First-principles data

optB88-vdW run on CaMg2Te3 [Cmcm] (remark: doubtful: it includes the strain energy of another functional's geometry) finished: heat of formation = -1.12 eV per atom
PBEsol+DMFT run on perovskite Ti3AlC finished: largest persistent d-electron local moment in the paramagnet = 0.133 μB, largest instantaneous d-shell magnetic moment = 1.602 μB, mass enhancement m*/m = 1.186
MACE-MPA-0 (machine-learned potential) run on Zr2VFe3 [R-3m] finished: G_H = 54.75 GPa, E_VRH = 148.0 GPa, elastic stiffness c11 = 284.9 GPa, elastic stiffness c12 = 122.8 GPa, elastic stiffness c13 = 113.7 GPa, elastic stiffness c33 = 233.9 GPa
GFN1-xTB (tight binding) run on Ga5PAs4 [I-4m2], +1.6% biaxial strain in the (001) plane, other dimensions held finished: minimum optical phonon frequency ω_min at the Γ point (imaginary modes negative) = 51.97 1/cm